Computed values

crystal & symmetry & functional & result \\
\hline
CaMg$_{5}$Ag$_{2}$ & #71 & r2SCAN & elastic constant C$_{11}$ 43.1 GPa; elastic constant C$_{12}$ 33.0 GPa; elastic constant C$_{13}$ 41.9 GPa; elastic constant C$_{22}$ 80.0 GPa; elastic constant C$_{23}$ 24.6 GPa; elastic constant C$_{33}$ 63.2 GPa \\
Pb$_{2}$IF$_{3}$ & #63 & r2SCAN & electron effective mass m* 0.47 m0 \\
SrSc(PO$_{4}$)$_{2}$ & #12 & r2SCAN & B$_{0}$ 62 GPa \\
OsIBr$_{3}$ & #9 & r²SCAN+rVV10 & valence-band separation E$_{v1}$ − E$_{v2}$ within the VBM spin channel 0.00 eV \\
Sb2SeS2 & C2/m & r²SCAN+rVV10 & shortest Sb–S distance 2.50 Å; shortest Sb–Se distance 2.59 Å \\
Ca3ZnO4 & Pmn21 & r2SCAN & mean atomic volume 15.1 Å^3/atom \\
NaBaLaCl$_{6}$ & #163 & r²SCAN+rVV10 & Na-site V$_{zz}$ -0.011 ×10²¹ V/m²; asymmetry parameter of the electric field gradient at Na 0.00; size of the Na NMR quadrupolar coupling C$_{Q}$ 0.028 MHz; highest pure quadrupole resonance frequency of sodium 0.014 MHz; Ba-site V$_{zz}$ 1.12 ×10²¹ V/m²; asymmetry parameter of the electric field gradient at Ba 0.00 \\
ZnMnCr4Te8 & F-43m & r²SCAN+rVV10 & Mn spin moment magnitude (with SOC) 4.24 Bohr magnetons; Cr spin moment magnitude (with SOC) 3.21 Bohr magnetons; total spin moment (SOC included) 17.03 μB per formula unit \\